DFT results

At the DFT-HSE06 level, the (001) surface of MgSi2O5 (Cmcm) (4.8 Å film) shows an ionization energy of 8.22 eV.

At the HISS level, TiIrSi (P31m, trigonal) (remark: doubtful: the average over energy may be far from the value at the Fermi level itself, and can even change the other way) shows a density of states within about 0.4 eV of the Fermi level of 0.315 states/eV per atom.

At the DFT (LDA) level, a neutral Rb self-interstitial in RbGaSbH (P3m1, trigonal) (36-atom cell) shows a theoretical widest gap near the Fermi level of 0.575 eV and a theoretical gap between filled and empty levels of 0.000 eV.

Measurements on BaO (Fm-3m) find a band gap of 4.0 eV (rocksalt). At the DSH level, B1 BaO shows a theoretical band gap of 4.44 eV.

At the DFT-r2SCAN level, Ga3SiCP2N (Pm, monoclinic) shows a bulk modulus of 133 GPa.

According to DFT-r2SCAN, Fe8Co2Si (C2/m, monoclinic) has a lattice constant a of 14.35 Å, a lattice constant b of 2.879 Å, a lattice constant c of 6.322 Å, a density of 7.806 g/cm³, a mean distance to the nearest neighbour of 2.441 Å and a β of the conventional cell of 105.1 °.

At the DFT-PBEsol level, the (010) surface of Mg5VO6 (C2/m) (9.0 Å film) (remark: doubtful) shows a net magnetic moment of 0.18 μB/atom.

At the MACE-MPA-0 (machine-learned potential) level, Y5Ru4Ni (P4/mmm) shows a shear modulus (Hill average) of 49.87 GPa, a Young's modulus (Hill average) of 127.4 GPa, an elastic constant C11 of 200.1 GPa, an elastic constant C12 of 41.46 GPa, an elastic constant C13 of 47.47 GPa and an elastic constant C33 of 184.6 GPa.

At the DFT-r2SCAN level, a neutral Mg self-interstitial in MgSc2RuC (P4/mmm, tetragonal) (30-atom cell, from the pure elements) shows a formation energy of 6.12 eV.

At the HISS level, the (110) surface plane of La2RhPdGe4 (Amm2, orthorhombic) (4.6 Å film) shows a density of states within about 0.2 eV of the Fermi level of 0.451 states/eV per atom.

At the DFT-PBEsol level, the (11-20) surface plane of HgZnSSe (R3m, rhombohedral) (8.1 Å film) shows a theoretical band gap of 1.23 eV.

According to DFT-r2SCAN, La4PSbAs2 (Cmmm, orthorhombic) has a formation energy of -1.75 eV/atom.

According to DFT-HSE06, the (010) surface plane of FePd3Cu (Cmcm, orthorhombic) (8.9 Å film) has a net magnetic moment of 0.91 μB/atom.

At the DFT-r2SCAN level, the (010) surface of TiAl5 (C2/m) (8.5 Å film) shows a work function of 3.94 eV.

At the vdW-DF level, the (0001) surface plane of Sr3MnN3 (P6_3/m, hexagonal) (13.0 Å film) shows a work function of 1.66 eV.

According to r2SCAN+rVV10, the (100) surface plane of La2Ir2Ni (Immm, orthorhombic) (4.3 Å film) has a work function of 2.75 eV.

At the r2SCAN+D3(BJ)+SOC level, La5YIn6 (Immm, orthorhombic) shows a density of states within about 0.4 eV of the Fermi level of 0.616 states/eV per atom.

At the DFT-PBEsol level, the (110) surface of YSO (Cmce) (5.1 Å film) shows a surface energy of 1.15 J/m2.

According to DFT-r2SCAN, Ru substituting for Mo in A15 Mo3Al (Pm-3n) (1 in 24) has a lattice constant a of 4.940 Å, a mean distance from the doped site to its 14 nearest neighbours of 2.870 Å and a change in volume per atom of -0.381 %.

At the DFT (LDA) level, Y substituting for Zr in Zr2PdAl3 (R-3m) (1 in 8) shows a substitution energy of 0.21 eV.

At the DFT-r2SCAN level, neutral Zn on the Sc site in B2 ScZn (Pm-3m, cubic) (32-atom cell) shows a mean outward shift of the defect site's first shell of neighbours of -0.058 Å and a largest shift of a host atom of 0.068 Å.

At the r2SCAN+rVV10 level, Se-site Bi (site 3 of 5) in Cd7ZnSe5Te3 (P3m1, trigonal) (1 in 15) (remark: doubtful) shows a net spin moment of the cell of 0.397 μB and a largest spin moment on one atom of 0.111 μB.

At the BEEF-vdW level, K2IrO4 (C2/m) shows a density of states within about 0.2 eV of the Fermi level of 0.548 states/eV per atom, a spin polarisation near the Fermi level of 97.53 % and a largest spin moment on one atom of 0.485 μB.

At the DFT-r2SCAN level, Zr4TiO5 (C2/m) shows a density of 6.239 g/cm³, a mean distance to the nearest neighbour of 2.171 Å, a lattice constant a of 9.898 Å, a lattice constant b of 4.427 Å, a lattice constant c of 6.261 Å and a β of the conventional cell of 107.0 °.

At the r2SCAN+rVV10 level, the (11-20) surface of Co3Zn (P-6m2) (6.3 Å film) shows a work function of 4.39 eV.

At the DFT (LDA) level, Ti3Ir2NiGaSi2 (Amm2, orthorhombic) shows a density of states within about 0.4 eV of the Fermi level of 0.605 states/eV per atom and an energy of mixing from Ti3Ir2NiGa3 and Ti3Ir2NiSi3 in the P-62m structure of -15.98 meV/atom.

According to DFT-HSE06, the (110) surface of Sr2OTe (Cmcm) (12.2 Å film) has an electron affinity of 2.32 eV.

According to DFT-r2SCAN, the (11-20) surface plane of Cr2InCl6 (P-31m, trigonal) (9.3 Å film) has an electron affinity of 5.65 eV.

At the r2SCAN+rVV10 level, vanadium-site Pb in Ca3VN3 (Cmcm, orthorhombic) (1 in 4) shows a net spin moment of the cell of 1 μB and a largest spin moment on one atom of 0.387 μB.

At the DFT-r2SCAN level, Li3AgF4 (Pm-3m) (remark: doubtful) shows a hole mass (harmonic mean over directions) of 1.088 m_e.

At the DFT-r2SCAN level, a neutral vacant Li site in Cs2Na3LiAs2 (Pm, monoclinic) (32-atom cell) shows a mean outward shift of the defect site's first shell of neighbours of -0.079 Å and a largest shift of a host atom of 0.586 Å.

At the DFT-PBEsol level, a neutral vacant C site (site 4 of 7) in Hf3Nb3TiC7 (Cm, monoclinic) (42-atom cell, from the pure elements) shows a formation energy of 0.62 eV.